Sr<sub>6</sub>ZnBi<sub>2</sub> (P-62m) was studied in r2SCAN+rVV10, where its Drude plasma energy ħΩ_p equals 1.58 eV, its square root of the mean-square Fermi velocity equals 2.66 ×10⁵ m/s, its interconnect figure of merit ρλ equals 64.4 ×10⁻¹⁶ Ω m², its lowest free-carrier plasma energy equals 1.31 eV, its maximum plasma frequency equals 2.01 eV and its resistivity–mean free path product along the best axis equals 42.7 ×10⁻¹⁶ Ω m².
Co<sub>2</sub>Sn<sub>3</sub> (R-3c) was studied in r2SCAN, where its density of electronic states at ε<sub>F</sub> equals 0.40 per eV per atom.
Li<sub>4</sub>MnSc<sub>3</sub>S<sub>8</sub> (R-3m) was studied in r2SCAN, where its minimum Mn–S interatomic distance equals 2.51 Å, its minimum Sc–S interatomic distance equals 2.57 Å and its minimum Li–S interatomic distance equals 2.62 Å.
K<sub>2</sub>CdSbH (P2<sub>1</sub>/m) was studied in r2SCAN+rVV10, where its electric field gradient V<sub>zz</sub> at Cd equals 6.58 ×10²¹ V/m², its Cd-site field-gradient asymmetry parameter equals 0.41, its electric field gradient V<sub>zz</sub> at Sb equals 9.24 ×10²¹ V/m², its Sb-site field-gradient asymmetry parameter equals 0.78, its Sb quadrupolar coupling constant C<sub>Q</sub> (absolute value) equals 121 MHz and its Sb NQR frequency ν<sub>NQR</sub> (highest line) equals 33.3 MHz.
Within r2SCAN, DyFeC2 (Amm2) is found to have an elastic constant C<sub>44</sub> of 120 GPa, an elastic constant C<sub>55</sub> of 76.2 GPa and an elastic constant C<sub>66</sub> of 80.4 GPa.
Within r2SCAN, V6SnSb (Pm-3) is found to have a L* of 82, an a* of 0.00, a b* coordinate in CIELAB colour space of 1 and a chroma C* of 1.
Nb<sub>6</sub>Mo<sub>5</sub>Si (Immm) was studied in r2SCAN, where its reflection dip wavelength λ<sub>dip</sub> equals 390 nm and its reflectance at the local minimum of the reflection spectrum equals 55 %.
Within r2SCAN, BaRuGe<sub>2</sub> (P2<sub>1</sub>/m) (remark: elastically unstable) is found to have an elastic constant C<sub>11</sub> of 154 GPa, an elastic constant C<sub>12</sub> of 61.6 GPa, an elastic constant C<sub>13</sub> of 48.0 GPa, an elastic constant C<sub>22</sub> of 89.2 GPa, an elastic constant C<sub>23</sub> of 55.3 GPa and an elastic constant C<sub>33</sub> of 133 GPa.
Within r2SCAN+U, V<sub>4</sub>O<sub>3</sub>F<sub>9</sub> (P1) is found to have a hole effective mass along the b axis of 1.5 m₀.
KCuOsBr6 (P312) was studied in r2SCAN+rVV10, where its volume per atom equals 30 Å^3/atom.
RhSF (P3m1) was studied in r2SCAN+rVV10, where its electron effective mass m* equals 1.60 m₀.
Within r2SCAN, In12Ga6Bi (P-1) is found to have an In 5s partial density of states at the Fermi level per eV per In atom of 0.11, an In 5p partial density of states at the Fermi level per eV per In atom of 0.29, a Ga 4s partial density of states at the Fermi level per eV per Ga atom of 0.089, a Ga 4p partial density of states at the Fermi level per eV per Ga atom of 0.28, a Bi 6s partial density of states at the Fermi level per eV per Bi atom of 0.048 and a Bi 6p partial density of states at the Fermi level per eV per Bi atom of 0.45.